Calculated properties

At the r²SCAN level, TiCuGa (Cmcm, No. 63) shows a mean net atomic charge of Ti from Bader analysis of 1.11 e, a mean net atomic charge of Cu from Bader analysis of -0.55 e and a mean net atomic charge of Ga from Bader analysis of -0.55 e.
At the r²SCAN level, CoRhIr (Imm2) shows a mean net atomic charge of Co from Bader analysis of 0.43 e, a mean net atomic charge of Rh from Bader analysis of -0.09 e and a mean net atomic charge of Ir from Bader analysis of -0.34 e.
According to r²SCAN, Sc₂Co₂Ga (Immm, No. 71) has a mean net atomic charge of Sc from Bader analysis of 1.48 e, a mean net atomic charge of Co from Bader analysis of -1.17 e and a mean net atomic charge of Ga from Bader analysis of -0.63 e.
At the r2SCAN+rVV10 level, Tl₄TeSe (P2₁/m, No. 11) shows a mean net atomic charge of Tl from Bader analysis of 0.40 e, a mean net atomic charge of Te from Bader analysis of -0.72 e and a mean net atomic charge of Se from Bader analysis of -0.89 e.
According to r²SCAN, Ti2MoCu (P4/mmm) has a mean net atomic charge of Ti from Bader analysis of 1.15 e, a mean net atomic charge of Mo from Bader analysis of -1.17 e and a mean net atomic charge of Cu from Bader analysis of -1.13 e.
At the r²SCAN level, CaCo2Si2N (I4/mmm) shows a mean net atomic charge of Ca from Bader analysis of 1.49 e, a mean net atomic charge of Co from Bader analysis of -0.64 e, a mean net atomic charge of Si from Bader analysis of 1.06 e and a mean net atomic charge of N from Bader analysis of -2.33 e.
According to r²SCAN, U2PH2Se (P-3m1) has a mean net atomic charge of U from Bader analysis of 1.84 e, a mean net atomic charge of P from Bader analysis of -1.41 e, a mean net atomic charge of H from Bader analysis of -0.57 e and a mean net atomic charge of Se from Bader analysis of -1.13 e.
According to r²SCAN, SrMgGe (Pnma, No. 62) has a mean net atomic charge of Sr from Bader analysis of 1.31 e, a mean net atomic charge of Mg from Bader analysis of 1.43 e and a mean net atomic charge of Ge from Bader analysis of -2.74 e.
According to r²SCAN, SrRhCd2 (Cmcm) has a mean net atomic charge of Sr from Bader analysis of 1.34 e, a mean net atomic charge of Rh from Bader analysis of -1.01 e and a mean net atomic charge of Cd from Bader analysis of -0.16 e.
At the r2SCAN+rVV10 level, Cs₂YCuBr₆ (Fm3̄m, No. 225) shows a mean net atomic charge of Cs from Bader analysis of 0.86 e, a mean net atomic charge of Y from Bader analysis of 2.05 e, a mean net atomic charge of Cu from Bader analysis of 0.64 e and a mean net atomic charge of Br from Bader analysis of -0.73 e.
At the r²SCAN level, Gd₂CoSn₄ (Amm2, No. 38) shows a mean net atomic charge of Gd from Bader analysis of 1.46 e, a mean net atomic charge of Co from Bader analysis of -0.59 e and a mean net atomic charge of Sn from Bader analysis of -0.58 e.
According to r²SCAN, Ba2Pt6InGe (C2/m) has a mean net atomic charge of Ba from Bader analysis of 1.38 e, a mean net atomic charge of Pt from Bader analysis of -0.66 e, a mean net atomic charge of In from Bader analysis of 0.65 e and a mean net atomic charge of Ge from Bader analysis of 0.54 e.
At the r2SCAN+rVV10 level, K₃Bi₂NpTe₆ (C2/m, No. 12) shows a mean net atomic charge of K from Bader analysis of 0.79 e, a mean net atomic charge of Bi from Bader analysis of 0.90 e, a mean net atomic charge of Np from Bader analysis of 1.69 e and a mean net atomic charge of Te from Bader analysis of -0.98 e.
According to r2SCAN+rVV10, TlAgMgCl6 (P-31c) has a mean net atomic charge of Tl from Bader analysis of 1.39 e, a mean net atomic charge of Ag from Bader analysis of 0.68 e, a mean net atomic charge of Mg from Bader analysis of 1.74 e and a mean net atomic charge of Cl from Bader analysis of -0.63 e.
At the r2SCAN+U level, Ba2MnSi2O7 (C2/c) shows a mean net atomic charge of Ba from Bader analysis of 1.65 e, a mean net atomic charge of Mn from Bader analysis of 1.50 e, a mean net atomic charge of Si from Bader analysis of 3.30 e and a mean net atomic charge of O from Bader analysis of -1.63 e.
At the r²SCAN level, CrCm₂N₄ (Pnma, No. 62) shows a mean net atomic charge of Cr from Bader analysis of 1.74 e, a mean net atomic charge of curium from Bader analysis of 1.94 e and a mean net atomic charge of N from Bader analysis of -1.40 e.
According to r²SCAN, Y₄ZnAl₃ (P4/mmm, No. 123) has a mean net atomic charge of Y from Bader analysis of 1.38 e, a mean net atomic charge of Zn from Bader analysis of -1.35 e and a mean net atomic charge of Al from Bader analysis of -1.39 e.
According to r2SCAN+rVV10, KLiSrBr₄ (P2₁/m, No. 11) has a mean net atomic charge of K from Bader analysis of 0.86 e, a mean net atomic charge of Li from Bader analysis of 0.88 e, a mean net atomic charge of Sr from Bader analysis of 1.60 e and a mean net atomic charge of Br from Bader analysis of -0.84 e.
At the r²SCAN level, NdPt₂Ge₂ (P4/nmm, No. 129) shows a mean net atomic charge of Nd from Bader analysis of 1.68 e, a mean net atomic charge of Pt from Bader analysis of -1.14 e and a mean net atomic charge of Ge from Bader analysis of 0.30 e.
According to r²SCAN, Hf₂TaMn₃ (P6₃/mmc, No. 194) has a mean net atomic charge of Hf from Bader analysis of 1.16 e, a mean net atomic charge of Ta from Bader analysis of -0.57 e and a mean net atomic charge of Mn from Bader analysis of -0.59 e.
At the r²SCAN level, MgZn₄(Se₂O₄)(Se₂O₅)₂(SeO₃)₂ (P1, No. 1) shows a mean net atomic charge of Mg from Bader analysis of 1.76 e, a mean net atomic charge of Zn from Bader analysis of 1.42 e, a mean net atomic charge of Se from Bader analysis of 1.95 e and a mean net atomic charge of O from Bader analysis of -1.15 e.
At the r²SCAN level, Ni₄ZnB (Immm, No. 71) shows a mean net atomic charge of Ni from Bader analysis of -0.03 e, a mean net atomic charge of Zn from Bader analysis of 0.27 e and a mean net atomic charge of B from Bader analysis of -0.14 e.
At the r2SCAN+rVV10 level, Sr₂Pd₄InBi₃ (P4̄m2, No. 115) shows a mean net atomic charge of Sr from Bader analysis of 1.42 e, a mean net atomic charge of Pd from Bader analysis of -0.72 e, a mean net atomic charge of In from Bader analysis of 0.28 e and a mean net atomic charge of Bi from Bader analysis of -0.08 e.
According to r²SCAN, BaSiN₂ (Cmce, No. 64) has a mean net atomic charge of Ba from Bader analysis of 1.47 e, a mean net atomic charge of Si from Bader analysis of 3.15 e and a mean net atomic charge of N from Bader analysis of -2.31 e.
At the r²SCAN level, Ta₂Ni (Fmmm, No. 69) shows a mean net atomic charge of Ta from Bader analysis of 0.41 e and a mean net atomic charge of Ni from Bader analysis of -0.82 e.
According to r²SCAN, LiGd(CN₂)₂ (P2₁/m, No. 11) has a mean net atomic charge of Li from Bader analysis of 0.89 e, a mean net atomic charge of Gd from Bader analysis of 2.17 e, a mean net atomic charge of C from Bader analysis of 1.74 e and a mean net atomic charge of N from Bader analysis of -1.63 e.
At the r2SCAN+U level, RbVO(PO₄) (P2₁2₁2₁, No. 19) shows a mean net atomic charge of Rb from Bader analysis of 0.91 e, a mean net atomic charge of V from Bader analysis of 2.12 e, a mean net atomic charge of P from Bader analysis of 3.87 e and a mean net atomic charge of O from Bader analysis of -1.38 e.
According to r²SCAN, Ba₂SrReO₆ (R3̄, No. 148) has a mean net atomic charge of Ba from Bader analysis of 1.59 e, a mean net atomic charge of Sr from Bader analysis of 1.58 e, a mean net atomic charge of Re from Bader analysis of 2.86 e and a mean net atomic charge of O from Bader analysis of -1.27 e.
At the r²SCAN level, NdAu2Ge2 (I4/mmm) shows a mean net atomic charge of Nd from Bader analysis of 1.63 e, a mean net atomic charge of Au from Bader analysis of -0.70 e and a mean net atomic charge of Ge from Bader analysis of -0.11 e.
According to r²SCAN, Mn (I-43m) has a mean net atomic charge of Mn from Bader analysis of 0.00 e.
According to r²SCAN, Cs₂NaAu₂ (C2/c, No. 15) has a mean net atomic charge of Cs from Bader analysis of 0.66 e, a mean net atomic charge of Na from Bader analysis of 0.73 e and a mean net atomic charge of Au from Bader analysis of -1.02 e.
At the r2SCAN+rVV10 level, Rb₂Sc₂PaTe₆ (C2/m, No. 12) shows a mean net atomic charge of Rb from Bader analysis of 0.79 e, a mean net atomic charge of Sc from Bader analysis of 1.71 e, a mean net atomic charge of Pa from Bader analysis of 1.92 e and a mean net atomic charge of Te from Bader analysis of -1.16 e.